When the elementary step *CH$_{3}$CH(CH)NCHCH → *CH$_{3}$C(CH)NCHCH + *H on the Ni/Si-terminated (010) facet of NiSi in the cell setting with b < a < c is calculated with optB88-vdW//rev-vdW-DF2 (remark: the same calculation in rev-vdW-DF2 missed its lab check), the E$_{TS}$ − E$_{IS}$, with the adsorbed reactant as initial state is 0.91 eV.
When *CH$_{3}$CCCCH$_{2}$ → *CH$_{2}$CCCCH$_{2}$ + *H on the Co/Si-terminated CoSi$_{2}$(110) facet is calculated with r2SCAN+rVV10//rev-vdW-DF2 (remark: the same calculation in rev-vdW-DF2 missed its lab check), the E$_{TS}$ − E$_{IS}$, with the adsorbed reactant as initial state is 0.74 eV.
We ran DD-r2SCAN on a vacancy of Hf in HfSiO4 (I41/amd) (net spin 1 μB at charge +1 and 0 μB at charge 0) (remark: such values missed their lab check) and found that its photon energy of vertical emission on electron capture at charge +1, if radiative is 5.15 eV, its vertical photoionization energy for electron emission from charge state 0 is 8.26 eV, its E$_{em}$^vert (h⁺ capture, initial q = 0) is 0.32 eV and its vertical excitation energy from the VBM to the defect level, initial charge state +1 is 3.43 eV.
We ran rev-vdW-DF2 on adsorbed SiCl$_{3}$I on Si–Ti-terminated C54-TiSi$_{2}$(131) (lattice constants ordered a < b < c) (remark: this method missed its lab check; an adsorbate has partly split; some starts fell apart, so it may be short-lived) and found that its adsorbate binding energy (negative = attractive) is -2.29 eV and its formation energy ΔE$_{f}$ with respect to gaseous HCl, SiH$_{4}$, HI and H$_{2}$ is -5.29 eV.
We ran rev-vdW-DF2 on r2SCAN+rVV10 geometries on the reaction Si-O + NH3 → Si-NH2 + H-O of one molecule with one Si-O bond in vitreous Si$_{2}$N$_{2}$O (a single typical 1.61 Å bond between the attacked Si (bound to 1 O, 3 N) and the leaving O (bound to 2 Si, bond angle 163°)) (remark: barely checked against measurements; a learned potential made the glass; other bonds change too; probably about 0.2 eV too low, to judge by coupled cluster on molecules; the highest of 2 saddles; includes the molecule's move from another atom, where it may react more easily; a higher saddle may lie on the way) and found that its barrier height from the molecule's lowest-energy configuration adjacent to the bond is 3.44 eV.
We ran r2SCAN+rVV10 on one H2 molecule in vitreous Ga$_{2}$O$_{3}$ (most favorable site in one cell, center to nearest glass atom 2.44 Å before insertion, shortest contact after insertion 2.29 Å for H–O, no thermal motion) (remark: a learned potential made the glass; for the intact gas, which may also react with the glass) and found that its maximum guest harmonic frequency in the frozen-host approximation is 4320 1/cm, its 2nd highest harmonic frequency of the guest (host atoms fixed) is 510 1/cm, its harmonic wavenumber ν̃ of the 3rd highest guest mode in a rigid glass matrix is 430 1/cm, its 4th highest harmonic frequency of the guest (host atoms fixed) is 370 1/cm, its 5th highest harmonic frequency of the guest (host atoms fixed) is 360 1/cm and its 6th highest harmonic frequency of the guest (host atoms fixed) is 200 1/cm.
When the gas-phase reaction SeH(OiPr) → SeH2 + Me2CO is calculated with PBE0-D3(BJ) (remark: not checked against measurements), the enthalpy change of the reaction at 298 K is -51.5 kJ/mol and the reaction entropy at 298 K and 1 bar is 161 J/(mol K).
When cluster of 4 Ag atoms on Ir(111) (without surface reaction) is calculated with DFT-PBEsol (remark: the same calculation in r2SCAN+rVV10 missed its lab check), the energy of the heaped or upright form less the flat-lying form is 0.60 eV.
We ran PBE0-D3(BJ)//ωB97X-D3(BJ) on the gas-phase dissociation IrMeCl2 → IrCl2 + CH3 (remark: not checked against measurements) and found that its bond dissociation energy at 0 K is 2.38 eV.
When an O atom (bonded to 1 In, 1 Ga and 2 Zn at 1.90 to 2.35 Å) in amorphous 5:1:3 indium-gallium-zinc oxide (defect-free, melt-quenched sample 1) is calculated with LAK on r2SCAN geometries (remark: such values missed their lab check; a learned potential made the glass), the ¹⁷O quadrupole coupling C_Q (eQV_zz/h) is -1.89 MHz.
When thermally activated (plasma-free) ALD of MoSi$_{2}$ on tetragonal MoSi$_{2}$(112) with Si termination, half-cycles in the order MoI$_{4}$, Si$_{3}$H$_{8}$ (doses: 10 Pa for 2 s then 100 Pa for 10 s, with 5 s purges) is calculated with a mean-field microkinetic model on r2SCAN+rVV10//rev-vdW-DF2 (worse than guessing on published processes) (remark: this model missed its lab check; growth from the precursor alone may be false; some by-products' volatility is assumed; saturation is unsure, as dense layers rebuild the surface; self-limited growth; the amount may depend on the film's assumed reach), the net areal density of Mo atoms added per cycle at 200 °C is 6.3 atoms/nm², the net areal density of Si atoms added per cycle at 200 °C is 13 atoms/nm², the net areal density of Mo atoms added per cycle at 300 °C is 12 atoms/nm², the net areal density of Si atoms added per cycle at 300 °C is 24 atoms/nm², the net areal density of Mo atoms added per cycle at 400 °C is 17 atoms/nm² and the net areal density of Si atoms added per cycle at 400 °C is 33 atoms/nm².
We ran DFT (r2SCAN) on an oxygen self-interstitial adjacent to a silicon atom occupying a hafnium lattice site (O$_{\mathrm{i}}$–Si$_{\mathrm{Hf}}$) in monoclinic HfO$_{2}$ (charge -2, at a 3-fold site of O, C1 symmetry, local vibrational mode: the 3rd highest of 3) (remark: may lie within the host's longitudinal optical band) and found that its fraction of the mode's kinetic energy on one O atom 1.67 Å from the defect Si atom is 0.29, its fraction of the mode's kinetic energy on one O atom 1.65 Å from the defect Si atom is 0.25, its fraction of the mode's kinetic energy localized on the defect's Si atom is 0.23, its fraction of the mode's kinetic energy on one O atom 1.64 Å from the defect Si atom is 0.06 and its fractional contribution to the kinetic energy of the mode from one oxygen atom located 2.42 Å from the defect oxygen is 0.03.
We ran r2SCAN+rVV10 on the reaction O-H* + MoO2Cl2 → O-MoO2Cl* + HCl at a full inhibitor layer of bis(dimethylamino)dimethylsilane (bound by SiMe2(NMe2)2 + H* → SiC4H12N* + C2H7N; 3.1 per nm²) on amorphous Ta$_{2}$O$_{5}$ with 4.7 OH/nm² (1.27 nm² supercell) (remark: not checked against measurements; one patch of a glass that a learned potential made; the separated products may be too high; the slab has a lower form) and found that its ΔE$_{rxn}$ (separated reactants → separated products) is 0.38 eV.
We ran DFT (r2SCAN) on fcc Rh symmetric tilt Σ5 (210)/[001] GB with W solute (one solute per 0.81 nm² of GB, occupying the Rh site that is most compressed) (remark: this method missed its lab check) and found that its E$_{seg}$ vs. substitutional solute in bulk Rh (E$_{seg}$ < 0: segregation favored) is -0.07 eV.
We ran HSE06 on r2SCAN+rVV10 geometries on Hf in place of Al at the 180° domain wall on (21-30) in wurtzite AlN (an IDB* with a kink every 2½ cells, whose step moves those kinks, charge +1, one defect per 123 Å² of wall) (remark: not checked against measurements; uncorrected for its images' field, which can attract the wall) and found that its domain-wall step barrier through the defect, easier direction is 1.030 eV, its energy barrier for the domain wall to step through the defect in the harder direction is 1.038 eV, its overall DW propagation barrier across the defect site (easier direction) is 1.552 eV and its ΔE$_{barrier}$ for the DW to pass the defect, overall, harder direction is 1.552 eV.
When the reaction Ca* + Al(CH3)3(g) → [1 Al in Ca's place, with 1 CH3 adsorbed]* + Ca(CH3)2(g) at a top Ca atom (originally bonded to 5 O) on bare CaO(100) surface (1.37 nm² surface cell) is calculated with HSE06-D3(BJ)//r2SCAN+rVV10 (remark: not checked against measurements), the ΔE of the conversion reaction is 2.69 eV.